Relaxed structures from a DFT study of Pt(MeCp)Me3 adsorbed on 4H-SiC(0001), with one H on each top Si atom

They can include metastable forms and reference structures, such as a clean host or a free molecule. Learned potentials proposed many of the starting structures, and made any amorphous part.

A slab (C57H40PtSi48), relaxed in r2SCAN+rVV10 with the first 36 atoms held:
146
Lattice="10.6518 0 0 -5.3259 9.2248 0 0 0 32" pbc="T T F"
H 0 0 5
H 5.326 0 5
H 2.663 1.537 5
H 7.989 1.537 5
H 0 3.075 5
H 5.326 3.075 5
H -2.663 4.612 5
H 2.663 4.612 5
H 0 6.15 5
H 5.326 6.15 5
H -2.663 7.687 5
H 2.663 7.687 5
C 0 0 6.098
C 5.326 0 6.098
C 2.663 1.537 6.098
C 7.989 1.537 6.098
C 0 3.075 6.098
C 5.326 3.075 6.098
C -2.663 4.612 6.098
C 2.663 4.612 6.098
C 0 6.15 6.098
C 5.326 6.15 6.098
C -2.663 7.687 6.098
C 2.663 7.687 6.098
Si 3.551 0 6.729
Si 8.877 0 6.729
Si 0.888 1.537 6.729
Si 6.213 1.537 6.729
Si -1.775 3.075 6.729
Si 3.551 3.075 6.729
Si 0.888 4.612 6.729
Si 6.213 4.612 6.729
Si -1.775 6.15 6.729
Si 3.551 6.15 6.729
Si -4.438 7.687 6.729
Si 0.888 7.687 6.729
C 3.551 0 8.617
C 8.877 0 8.617
C 0.888 1.537 8.617
C 6.214 1.537 8.617
C -1.775 3.075 8.617
C 3.551 3.075 8.617
C 0.888 4.612 8.617
C 6.214 4.612 8.617
C -1.775 6.149 8.617
C 3.551 6.15 8.617
C -4.438 7.687 8.617
C 0.888 7.687 8.617
Si 0.001 0 9.246
Si 5.327 0 9.246
Si 2.664 1.537 9.246
Si 7.989 1.537 9.246
Si 0.001 3.075 9.246
Si 5.326 3.075 9.246
Si -2.663 4.612 9.246
Si 2.664 4.612 9.246
Si 0.001 6.15 9.246
Si 5.326 6.15 9.246
Si -2.662 7.687 9.246
Si 2.664 7.687 9.246
C 0.001 0 11.129
C 5.327 0 11.13
C 2.664 1.537 11.129
C 7.99 1.537 11.13
C 0.001 3.074 11.129
C 5.327 3.075 11.13
C -2.662 4.612 11.129
C 2.664 4.612 11.129
C 0.001 6.15 11.129
C 5.326 6.15 11.13
C -2.662 7.686 11.129
C 2.664 7.687 11.13
Si 1.776 0 11.762
Si 7.102 -0.001 11.765
Si -0.887 1.537 11.764
Si 4.44 1.537 11.764
Si 1.776 3.075 11.764
Si 7.102 3.074 11.764
Si -0.886 4.612 11.763
Si 4.439 4.612 11.765
Si -3.55 6.149 11.763
Si 1.777 6.149 11.764
Si -0.887 7.687 11.763
Si 4.439 7.687 11.765
C 1.777 -0.001 13.655
C 7.101 -0.001 13.657
C -0.887 1.537 13.656
C 4.44 1.537 13.657
C 1.776 3.075 13.656
C 7.102 3.074 13.657
C -0.885 4.611 13.654
C 4.439 4.612 13.657
C -3.55 6.147 13.655
C 1.777 6.149 13.656
C -0.887 7.686 13.656
C 4.439 7.688 13.657
Si 0.002 0 14.272
Si 5.326 -0.001 14.274
Si 2.665 1.537 14.269
Si 7.99 1.536 14.275
Si 0.001 3.075 14.272
Si 5.327 3.076 14.276
Si -2.66 4.611 14.271
Si 2.665 4.612 14.274
Si 0.002 6.148 14.27
Si 5.326 6.15 14.277
Si -2.663 7.684 14.267
Si 2.663 7.687 14.276
H 0.013 0.009 15.762
H 2.665 1.54 15.761
H 7.992 1.536 15.765
H 0.001 3.075 15.764
H 5.327 3.075 15.767
H -2.651 4.607 15.761
H 2.664 4.613 15.766
H 0.003 6.145 15.761
H 5.325 6.153 15.764
H -2.669 7.68 15.758
H 2.657 7.686 15.766
H -0.005 9.221 15.766
H 7.012 5.704 17.538
H 4.482 8.057 17.568
H -3.042 9.195 17.56
H -1.434 6.881 17.676
H 3.964 6.457 18.135
H 5.522 4.993 18.189
C 4.343 7.43 18.45
C 6.454 5.494 18.452
H -0.26 7.784 18.628
C -3.107 8.944 18.607
C -1.182 7.197 18.689
H 7.042 4.833 19.093
H 3.611 7.897 19.114
H -0.972 6.306 19.282
C -2.276 8.006 19.293
H 0.582 1.053 19.354
Pt 6.145 7.272 19.433
C 1.334 0.308 19.565
H 4.449 5.396 20.251
C -2.667 8.003 20.661
C 5.074 6.123 20.767
C -3.724 8.957 20.829
H 5.771 5.594 21.419
H 4.438 6.776 21.367
H -2.217 7.405 21.439
H -4.228 9.191 21.753

A slab (C57H40PtSi48), relaxed in r2SCAN+rVV10 with the first 36 atoms held:
146
Lattice="10.6518 0 0 -5.3259 9.2248 0 0 0 32" pbc="T T F"
H 0 0 5
H 5.326 0 5
H 2.663 1.537 5
H 7.989 1.537 5
H 0 3.075 5
H 5.326 3.075 5
H -2.663 4.612 5
H 2.663 4.612 5
H 0 6.15 5
H 5.326 6.15 5
H -2.663 7.687 5
H 2.663 7.687 5
C 0 0 6.098
C 5.326 0 6.098
C 2.663 1.537 6.098
C 7.989 1.537 6.098
C 0 3.075 6.098
C 5.326 3.075 6.098
C -2.663 4.612 6.098
C 2.663 4.612 6.098
C 0 6.15 6.098
C 5.326 6.15 6.098
C -2.663 7.687 6.098
C 2.663 7.687 6.098
Si 3.551 0 6.729
Si 8.877 0 6.729
Si 0.888 1.537 6.729
Si 6.213 1.537 6.729
Si -1.775 3.075 6.729
Si 3.551 3.075 6.729
Si 0.888 4.612 6.729
Si 6.213 4.612 6.729
Si -1.775 6.15 6.729
Si 3.551 6.15 6.729
Si -4.438 7.687 6.729
Si 0.888 7.687 6.729
C 3.551 0 8.617
C 8.877 0 8.617
C 0.888 1.537 8.617
C 6.214 1.537 8.617
C -1.775 3.075 8.617
C 3.551 3.075 8.617
C 0.888 4.612 8.617
C 6.214 4.612 8.617
C -1.775 6.15 8.617
C 3.551 6.15 8.617
C -4.438 7.687 8.617
C 0.888 7.687 8.617
Si 0 0 9.246
Si 5.326 0 9.246
Si 2.663 1.537 9.246
Si 7.989 1.537 9.246
Si 0 3.075 9.246
Si 5.326 3.075 9.246
Si -2.663 4.612 9.246
Si 2.663 4.612 9.245
Si 0 6.15 9.246
Si 5.326 6.15 9.245
Si -2.663 7.687 9.246
Si 2.663 7.687 9.245
C 0.001 0 11.13
C 5.326 -0.001 11.13
C 2.663 1.537 11.13
C 7.989 1.537 11.13
C 0 3.075 11.13
C 5.327 3.074 11.13
C -2.662 4.612 11.129
C 2.663 4.612 11.128
C 0 6.15 11.13
C 5.326 6.15 11.129
C -2.662 7.688 11.129
C 2.663 7.688 11.128
Si 1.776 0 11.764
Si 7.101 0 11.765
Si -0.887 1.537 11.765
Si 4.439 1.537 11.764
Si 1.775 3.075 11.764
Si 7.102 3.075 11.765
Si -0.887 4.612 11.765
Si 4.439 4.612 11.762
Si -3.55 6.15 11.762
Si 1.776 6.15 11.762
Si -0.887 7.687 11.765
Si 4.438 7.688 11.763
C 1.776 0 13.657
C -0.887 1.537 13.658
C 4.439 1.536 13.656
C 1.776 3.075 13.657
C 7.102 3.075 13.658
C -0.887 4.612 13.658
C 4.439 4.612 13.655
C 1.778 6.15 13.652
C -3.55 6.15 13.653
C -0.887 7.687 13.657
C 4.439 7.688 13.655
C 1.776 9.224 13.657
Si 0 0 14.273
Si 5.326 -0.001 14.274
Si 2.664 1.538 14.273
Si 7.989 1.536 14.276
Si 0 3.075 14.275
Si 5.327 3.074 14.27
Si -2.663 4.614 14.277
Si 2.663 4.613 14.271
Si 0.004 6.15 14.274
Si 5.327 6.15 14.264
Si -2.663 7.686 14.272
Si 2.663 7.686 14.273
H 5.325 0.001 15.765
H 2.666 1.538 15.765
H 7.988 1.532 15.766
H 0.001 3.072 15.766
H 5.32 3.072 15.76
H -2.67 4.625 15.765
H 2.662 4.615 15.762
H 5.328 6.149 15.755
H 0.019 6.153 15.761
H -2.669 7.685 15.764
H 2.666 7.682 15.764
H 5.328 9.22 15.765
H 4.615 4.697 17.543
H 6.885 3.357 17.569
H -1.556 6.216 17.571
H -0.839 4.611 17.82
H 6.066 6.995 17.831
H 8.557 2.919 17.973
C -1.263 5.481 18.323
C 7.595 3.225 18.388
C 4.432 4.668 18.617
H 3.42 5.046 18.79
C 6.149 6.605 18.834
H 4.458 3.627 18.941
H -0.505 5.917 18.977
H 7.235 2.441 19.058
Pt 7.723 4.995 19.429
C 5.43 5.493 19.355
H -3.029 7.991 19.805
C -3.688 7.141 19.886
H -0.894 3.379 19.988
C -1.585 3.959 20.6
C 5.814 5.327 20.72
C 6.751 6.359 21.044
H -1.016 4.672 21.199
H 8.519 3.283 21.258
H 5.427 4.579 21.395
H -3.423 6.502 22.001

A slab (C57H40PtSi48), relaxed in r2SCAN+rVV10 with the first 36 atoms held:
146
Lattice="10.6518 0 0 -5.3259 9.2248 0 0 0 32" pbc="T T F"
H 0 0 5
H 5.326 0 5
H 2.663 1.537 5
H 7.989 1.537 5
H 0 3.075 5
H 5.326 3.075 5
H -2.663 4.612 5
H 2.663 4.612 5
H 0 6.15 5
H 5.326 6.15 5
H -2.663 7.687 5
H 2.663 7.687 5
C 0 0 6.098
C 5.326 0 6.098
C 2.663 1.537 6.098
C 7.989 1.537 6.098
C 0 3.075 6.098
C 5.326 3.075 6.098
C -2.663 4.612 6.098
C 2.663 4.612 6.098
C 0 6.15 6.098
C 5.326 6.15 6.098
C -2.663 7.687 6.098
C 2.663 7.687 6.098
Si 3.551 0 6.729
Si 8.877 0 6.729
Si 0.888 1.537 6.729
Si 6.213 1.537 6.729
Si -1.775 3.075 6.729
Si 3.551 3.075 6.729
Si 0.888 4.612 6.729
Si 6.213 4.612 6.729
Si -1.775 6.15 6.729
Si 3.551 6.15 6.729
Si -4.438 7.687 6.729
Si 0.888 7.687 6.729
C 3.551 0 8.617
C 8.877 0 8.617
C 0.888 1.537 8.617
C 6.214 1.538 8.617
C -1.775 3.075 8.617
C 3.551 3.075 8.617
C 0.888 4.612 8.617
C 6.214 4.612 8.617
C -1.775 6.15 8.617
C 3.551 6.15 8.617
C -4.438 7.687 8.617
C 0.888 7.687 8.617
Si 0 0 9.246
Si 5.326 0 9.246
Si 2.664 1.537 9.246
Si 7.989 1.538 9.246
Si 0.001 3.075 9.246
Si 5.327 3.075 9.246
Si -2.663 4.612 9.246
Si 2.664 4.612 9.245
Si 0 6.15 9.245
Si 5.326 6.15 9.246
Si -2.663 7.687 9.246
Si 2.664 7.688 9.245
C 0.001 0 11.129
C 5.327 0 11.129
C 2.664 1.538 11.129
C 7.989 1.538 11.13
C 0.001 3.075 11.129
C 5.327 3.075 11.13
C -2.663 4.612 11.13
C 2.664 4.612 11.129
C 0.001 6.15 11.129
C 5.327 6.15 11.13
C -2.663 7.687 11.129
C 2.664 7.688 11.129
Si 1.776 0 11.763
Si 7.102 0 11.764
Si -0.887 1.537 11.763
Si 4.439 1.538 11.764
Si 1.776 3.075 11.764
Si 7.102 3.075 11.766
Si -0.887 4.612 11.763
Si 4.439 4.612 11.765
Si -3.55 6.15 11.765
Si 1.777 6.15 11.762
Si -0.887 7.688 11.761
Si 4.439 7.687 11.764
C 1.776 0.001 13.655
C 7.102 0 13.656
C -0.887 1.537 13.655
C 4.439 1.538 13.657
C 1.776 3.075 13.656
C 7.103 3.075 13.659
C -0.886 4.613 13.656
C 4.438 4.612 13.656
C -3.55 6.15 13.658
C 1.777 6.15 13.653
C -0.887 7.689 13.653
C 4.439 7.688 13.656
Si 0.001 0 14.273
Si 5.327 0 14.272
Si 2.664 1.537 14.273
Si 7.99 1.537 14.273
Si 0.001 3.074 14.269
Si 5.326 3.075 14.277
Si -2.661 4.613 14.277
Si 2.664 4.613 14.273
Si 5.325 6.149 14.276
Si 0.002 6.152 14.264
Si -2.662 7.688 14.27
Si 2.663 7.688 14.273
H 0.002 0 15.764
H 2.663 1.537 15.764
H 7.994 1.531 15.763
H 0 3.066 15.76
H 5.325 3.075 15.766
H -2.651 4.614 15.768
H 2.659 4.615 15.765
H 5.319 6.148 15.765
H 0.008 6.164 15.752
H -2.66 7.693 15.76
H 2.66 7.685 15.764
H 0 9.223 15.764
H -0.283 4.717 17.414
H -3.518 6.182 17.468
H 7.541 2.988 17.643
H -1.134 7.457 17.682
H 6.017 3.67 18.247
H 0.466 7.713 18.372
C 7.004 3.311 18.537
C -0.436 4.813 18.477
C 6.868 6.137 18.526
H 5.816 5.865 18.616
C -0.559 7.411 18.608
H -3.634 7.119 18.983
H 6.889 2.464 19.217
H -0.392 2.691 19.19
C -0.579 6.041 19.194
H -0.972 8.143 19.302
C -0.471 3.742 19.424
Pt -2.546 4.788 19.459
H 5.661 4.496 20.464
C -0.726 5.72 20.571
C -0.651 4.294 20.713
C 6.635 4.714 20.901
H 6.587 5.675 21.416
H -0.842 6.435 21.371
H -0.72 3.743 21.637
H 6.883 3.927 21.615

A slab (C57H40PtSi48), relaxed in r2SCAN+rVV10 with the first 36 atoms held:
146
Lattice="10.6518 0 0 -5.3259 9.2248 0 0 0 32" pbc="T T F"
H 0 0 5
H 5.326 0 5
H 2.663 1.537 5
H 7.989 1.537 5
H 0 3.075 5
H 5.326 3.075 5
H -2.663 4.612 5
H 2.663 4.612 5
H 0 6.15 5
H 5.326 6.15 5
H -2.663 7.687 5
H 2.663 7.687 5
C 0 0 6.098
C 5.326 0 6.098
C 2.663 1.537 6.098
C 7.989 1.537 6.098
C 0 3.075 6.098
C 5.326 3.075 6.098
C -2.663 4.612 6.098
C 2.663 4.612 6.098
C 0 6.15 6.098
C 5.326 6.15 6.098
C -2.663 7.687 6.098
C 2.663 7.687 6.098
Si 3.551 0 6.729
Si 8.877 0 6.729
Si 0.888 1.537 6.729
Si 6.213 1.537 6.729
Si -1.775 3.075 6.729
Si 3.551 3.075 6.729
Si 0.888 4.612 6.729
Si 6.213 4.612 6.729
Si -1.775 6.15 6.729
Si 3.551 6.15 6.729
Si -4.438 7.687 6.729
Si 0.888 7.687 6.729
C 3.551 0 8.617
C 8.877 0 8.617
C 0.888 1.537 8.617
C 6.213 1.537 8.617
C -1.775 3.075 8.617
C 3.55 3.075 8.617
C 0.888 4.612 8.617
C 6.214 4.612 8.617
C -1.775 6.15 8.617
C 3.551 6.15 8.617
C -4.438 7.687 8.617
C 0.888 7.687 8.617
Si 0 0 9.246
Si 5.326 -0.001 9.246
Si 2.663 1.537 9.246
Si 7.989 1.537 9.245
Si 0 3.075 9.246
Si 5.326 3.075 9.246
Si -2.663 4.612 9.246
Si 2.663 4.612 9.246
Si 0 6.149 9.247
Si 5.326 6.149 9.246
Si -2.663 7.687 9.246
Si 2.663 7.687 9.246
C 0 -0.001 11.129
C 5.326 -0.001 11.129
C 2.663 1.537 11.129
C 7.989 1.537 11.128
C 0 3.075 11.129
C 5.325 3.075 11.129
C -2.663 4.612 11.129
C 2.663 4.612 11.13
C 0 6.149 11.13
C 5.326 6.149 11.13
C -2.663 7.687 11.13
C 2.663 7.687 11.129
Si 1.775 -0.001 11.764
Si 7.101 0 11.763
Si -0.887 1.537 11.762
Si 4.438 1.537 11.763
Si 1.776 3.075 11.764
Si 7.101 3.075 11.762
Si -0.888 4.612 11.765
Si 4.438 4.612 11.765
Si -3.551 6.15 11.765
Si 1.775 6.15 11.766
Si -0.888 7.686 11.765
Si 4.438 7.687 11.763
C 1.775 -0.001 13.657
C 7.101 0 13.656
C -0.887 1.537 13.654
C 4.437 1.536 13.654
C 1.776 3.075 13.656
C 7.1 3.075 13.652
C -0.888 4.611 13.658
C 4.439 4.612 13.658
C -3.551 6.15 13.656
C 1.775 6.15 13.66
C -0.888 7.686 13.658
C 4.437 7.688 13.654
Si 5.325 0 14.27
Si 10.651 -0.001 14.271
Si 2.663 1.537 14.272
Si 7.989 1.54 14.265
Si 0.001 3.074 14.272
Si 5.326 3.073 14.27
Si 2.664 4.612 14.276
Si 7.987 4.612 14.276
Si -0.001 6.148 14.278
Si 5.325 6.152 14.275
Si -2.664 7.686 14.275
Si 2.664 7.688 14.274
H 5.325 0.001 15.762
H 2.665 1.538 15.764
H 7.992 1.549 15.755
H 0.005 3.066 15.762
H 5.328 3.059 15.761
H 2.664 4.61 15.767
H 7.98 4.608 15.764
H -0.002 6.147 15.768
H 5.321 6.161 15.763
H -2.664 7.685 15.766
H 2.665 7.694 15.766
H 5.325 9.223 15.762
H 5.854 4.513 17.513
H 6.498 1.296 17.56
H -1.37 3.616 17.618
H 9.321 1.124 17.686
H 6.987 5.792 17.997
H -1.607 5.274 18.206
C 6.338 4.996 18.364
C -1.546 4.227 18.505
C 6.679 1.492 18.605
H 3.812 8.881 18.641
C 9.171 0.748 18.699
H 5.575 5.434 19.012
H -0.711 4.106 19.2
H 10.038 1.025 19.299
C 7.91 1.276 19.293
H 4.689 2.209 19.343
Pt 7.384 3.566 19.414
C 5.716 1.956 19.558
H -2.622 6.016 20.213
C 7.71 1.626 20.659
C -2.918 5.107 20.736
C 6.346 2.035 20.82
H 6.821 5.304 21.301
H 8.453 1.557 21.438
H -2.121 4.814 21.421
H 5.884 2.358 21.741

A slab (C57H40PtSi48), relaxed in r2SCAN+rVV10 with the first 36 atoms held:
146
Lattice="10.6518 0 0 -5.3259 9.2248 0 0 0 32" pbc="T T F"
H 0 0 5
H 5.326 0 5
H 2.663 1.537 5
H 7.989 1.537 5
H 0 3.075 5
H 5.326 3.075 5
H -2.663 4.612 5
H 2.663 4.612 5
H 0 6.15 5
H 5.326 6.15 5
H -2.663 7.687 5
H 2.663 7.687 5
C 0 0 6.098
C 5.326 0 6.098
C 2.663 1.537 6.098
C 7.989 1.537 6.098
C 0 3.075 6.098
C 5.326 3.075 6.098
C -2.663 4.612 6.098
C 2.663 4.612 6.098
C 0 6.15 6.098
C 5.326 6.15 6.098
C -2.663 7.687 6.098
C 2.663 7.687 6.098
Si 3.551 0 6.729
Si 8.877 0 6.729
Si 0.888 1.537 6.729
Si 6.213 1.537 6.729
Si -1.775 3.075 6.729
Si 3.551 3.075 6.729
Si 0.888 4.612 6.729
Si 6.213 4.612 6.729
Si -1.775 6.15 6.729
Si 3.551 6.15 6.729
Si -4.438 7.687 6.729
Si 0.888 7.687 6.729
C 3.551 0 8.617
C 8.877 0 8.617
C 0.888 1.537 8.617
C 6.214 1.537 8.617
C -1.775 3.075 8.617
C 3.551 3.075 8.617
C 0.888 4.612 8.617
C 6.214 4.612 8.617
C -1.775 6.15 8.617
C 3.551 6.15 8.617
C -4.438 7.687 8.617
C 0.888 7.687 8.617
Si 0 0 9.246
Si 5.326 0 9.246
Si 2.663 1.537 9.246
Si 7.989 1.537 9.246
Si 0 3.075 9.246
Si 5.326 3.075 9.246
Si -2.663 4.612 9.246
Si 2.663 4.612 9.246
Si 0 6.15 9.246
Si 5.326 6.15 9.246
Si -2.663 7.687 9.246
Si 2.663 7.687 9.246
C 0 0 11.129
C 5.326 0 11.13
C 2.663 1.537 11.13
C 7.989 1.537 11.129
C 0 3.074 11.13
C 5.326 3.075 11.129
C -2.663 4.612 11.129
C 2.663 4.612 11.129
C 0 6.15 11.129
C 5.326 6.15 11.129
C -2.663 7.687 11.13
C 2.663 7.687 11.129
Si 1.775 0 11.764
Si 7.101 0 11.764
Si -0.888 1.537 11.764
Si 4.439 1.538 11.765
Si 1.776 3.074 11.764
Si 7.101 3.074 11.763
Si -0.887 4.612 11.764
Si 4.438 4.612 11.764
Si -3.551 6.149 11.764
Si 1.775 6.149 11.764
Si -0.887 7.687 11.764
Si 4.438 7.687 11.764
C 1.775 -0.001 13.656
C 7.101 0 13.657
C -0.888 1.537 13.658
C 4.439 1.538 13.657
C 1.776 3.074 13.657
C 7.102 3.074 13.652
C -0.887 4.612 13.656
C 4.437 4.612 13.654
C 1.775 6.15 13.656
C 7.101 6.148 13.658
C -0.888 7.687 13.657
C 4.438 7.687 13.655
Si 0 -0.001 14.272
Si 5.326 0.001 14.273
Si 2.664 1.536 14.273
Si 7.988 1.538 14.273
Si 0.001 3.074 14.272
Si 5.328 3.077 14.277
Si 2.663 4.612 14.273
Si 7.989 4.609 14.271
Si 0 6.149 14.272
Si 5.324 6.149 14.272
Si -2.663 7.687 14.271
Si 2.663 7.687 14.272
H 2.662 1.531 15.763
H 7.986 1.54 15.764
H 0.001 3.075 15.764
H 5.337 3.082 15.761
H 2.659 4.615 15.763
H 7.993 4.599 15.761
H -0.001 6.149 15.764
H 5.318 6.151 15.762
H -2.662 7.689 15.763
H 2.664 7.685 15.764
H -5.325 9.222 15.764
H 0 9.223 15.764
H 7.01 5.943 17.497
H 2.934 2.822 18.134
C 3.975 3.095 18.223
H 3.912 5.339 18.209
H 5 1.119 18.313
C 5.062 2.196 18.325
C 4.488 4.428 18.279
C 6.263 2.973 18.439
C 5.91 4.349 18.402
H 7.268 2.586 18.518
C 6.847 5.505 18.486
H -2.834 5.198 18.878
H 6.452 6.291 19.132
Pt 4.932 3.384 20.322
H 2.55 4.222 20.993
H 5.206 0.983 21.326
H 2.714 2.494 21.407
C 3.205 3.468 21.434
H 6.745 4.887 21.443
H 5.153 5.687 21.553
C 5.536 1.961 21.68
C 5.687 4.741 21.667
H 6.625 1.975 21.755
H 3.406 3.736 22.471
H 5.11 2.142 22.666
H 5.588 4.4 22.697

A slab (C57H40PtSi48), relaxed in r2SCAN+rVV10 with the first 36 atoms held:
146
Lattice="10.6518 0 0 -5.3259 9.2248 0 0 0 32" pbc="T T F"
H 0 0 5
H 5.326 0 5
H 2.663 1.537 5
H 7.989 1.537 5
H 0 3.075 5
H 5.326 3.075 5
H -2.663 4.612 5
H 2.663 4.612 5
H 0 6.15 5
H 5.326 6.15 5
H -2.663 7.687 5
H 2.663 7.687 5
C 0 0 6.098
C 5.326 0 6.098
C 2.663 1.537 6.098
C 7.989 1.537 6.098
C 0 3.075 6.098
C 5.326 3.075 6.098
C -2.663 4.612 6.098
C 2.663 4.612 6.098
C 0 6.15 6.098
C 5.326 6.15 6.098
C -2.663 7.687 6.098
C 2.663 7.687 6.098
Si 3.551 0 6.729
Si 8.877 0 6.729
Si 0.888 1.537 6.729
Si 6.213 1.537 6.729
Si -1.775 3.075 6.729
Si 3.551 3.075 6.729
Si 0.888 4.612 6.729
Si 6.213 4.612 6.729
Si -1.775 6.15 6.729
Si 3.551 6.15 6.729
Si -4.438 7.687 6.729
Si 0.888 7.687 6.729
C 3.551 0 8.617
C 8.877 0 8.617
C 0.888 1.538 8.617
C 6.213 1.538 8.617
C -1.775 3.075 8.617
C 3.551 3.075 8.617
C 0.888 4.613 8.617
C 6.214 4.612 8.617
C -1.775 6.15 8.617
C 3.551 6.15 8.617
C -4.438 7.687 8.617
C 0.888 7.687 8.617
Si 0 0 9.246
Si 5.326 0 9.246
Si 2.663 1.538 9.246
Si 7.989 1.538 9.245
Si 0 3.075 9.245
Si 5.326 3.075 9.246
Si -2.663 4.612 9.246
Si 2.663 4.613 9.246
Si 5.326 6.15 9.246
Si 0 6.15 9.246
Si -2.663 7.688 9.246
Si 2.663 7.687 9.246
C 0 0 11.129
C 5.326 0 11.129
C 2.663 1.538 11.129
C 7.989 1.538 11.129
C 0 3.076 11.128
C 5.326 3.075 11.13
C -2.663 4.613 11.129
C 2.663 4.613 11.13
C 0 6.15 11.13
C 5.326 6.15 11.129
C -2.663 7.688 11.13
C 2.663 7.687 11.129
Si 1.775 0 11.765
Si 7.101 0 11.763
Si -0.888 1.538 11.763
Si 4.439 1.538 11.763
Si 1.775 3.075 11.764
Si 7.101 3.075 11.764
Si -0.888 4.613 11.763
Si 4.438 4.613 11.764
Si -3.551 6.15 11.764
Si 1.776 6.15 11.764
Si -0.888 7.688 11.764
Si 4.438 7.688 11.764
C 1.775 0.001 13.657
C 7.101 -0.001 13.655
C -0.888 1.54 13.652
C 4.439 1.538 13.655
C 1.775 3.075 13.656
C 7.101 3.075 13.656
C -0.888 4.614 13.655
C 4.438 4.613 13.658
C -3.551 6.15 13.656
C 1.775 6.15 13.658
C -0.888 7.688 13.657
C 4.438 7.688 13.655
Si -0.001 0.003 14.277
Si 5.326 0.001 14.272
Si 2.664 1.538 14.273
Si 7.99 1.536 14.27
Si -0.001 3.075 14.272
Si 5.326 3.075 14.272
Si -2.663 4.613 14.27
Si 2.662 4.612 14.273
Si 0 6.15 14.273
Si 5.325 6.152 14.273
Si -2.664 7.688 14.273
Si 2.664 7.688 14.274
H 5.326 0.002 15.763
H 10.642 0.008 15.761
H 2.672 1.54 15.762
H 7.988 1.529 15.76
H -0.001 3.078 15.761
H 5.327 3.074 15.764
H -2.663 4.615 15.762
H 2.661 4.61 15.764
H -0.002 6.148 15.764
H 5.326 6.152 15.764
H -2.663 7.683 15.764
H 2.665 7.689 15.765
H 8.764 2.865 17.515
H -2.92 9.096 18.107
C 1.376 0.173 18.221
H 1.488 2.418 18.19
C 0.89 1.522 18.266
C 5.588 8.534 18.343
C -0.523 1.484 18.409
H 5.623 7.455 18.355
C 9.736 0.11 18.468
C -1.431 2.663 18.488
H 3.396 8.973 18.555
H -0.888 3.559 18.792
H 8.413 2.494 19.202
Pt 0.441 0.504 20.327
H 2.965 0.504 21.021
H 2.234 2.079 21.43
H -0.605 2.646 21.389
H 4.647 7.606 21.36
C 2.093 0.997 21.454
H -4.235 7.499 21.549
C 5.55 8.156 21.633
H 9.014 1.235 21.748
C -0.61 1.602 21.71
H 1.982 0.675 22.488
H -0.173 1.537 22.706
H 5.46 8.497 22.664
